First-principles data

r²SCAN+rVV10 predicts that a surface Ru atom (bonded to 3 H and 9 Ru, and to Cl of the adsorbate; 0.1 Å above the adsorbate-free surface's top heavy atom; one of 3 alike) beside adsorbed atomic Cl on Ru(0001) with 1 ML of H in fcc sites (0.99 nm⁻² coverage) has a shortest bond length Ru-H of 1.87 Å, a longest bond length Ru-H of 1.88 Å, a shortest bond length Ru-Ru of 2.63 Å, a longest bond length Ru-Ru of 2.74 Å and a bond length Ru-Cl (to the adsorbate) of 2.51 Å.